ordered Cd0.5Hg0.5S in P3m1 (2:2 superlattice) was studied in GGA-PBE, where its theoretical density equals 5.916 g/cm^3, its average nearest-neighbor distance equals 2.577 angstrom, its lattice parameter a equals 4.219 angstrom, its c equals 13.74 angstrom, its average distance d_avg from Cd to the 4 nearest atoms equals 2.572 angstrom and its average distance d_avg from Hg to the 4 nearest atoms equals 2.590 angstrom.
Hg2Zn2Se2TeS in P3m1 (1:1 superlattice) was studied in GGA-PBEsol, where its C44 equals 15.72 GPa, its Hill-averaged Poisson ratio equals 0.350, its polycrystalline longitudinal sound velocity equals 3.389 km/s, its shear sound speed (polycrystalline) equals 1.630 km/s and its θD^el equals 184.3 K.
Within GGA-PBEsol, Sc2PBi in R-3m is found to have a theoretical density of 6.298 g/cm^3, an average nearest-neighbor distance of 2.710 angstrom, a lattice parameter a of 3.805 angstrom, a c of 20.81 angstrom and an average distance d_avg from Sc to the 6 nearest atoms of 2.811 angstrom.
cesium potassium platinum carbide (CsKPtC2) in P2/m (1:1 superlattice) was studied in GGA-PBEsol, where its formation energy equals 0.0 eV per atom.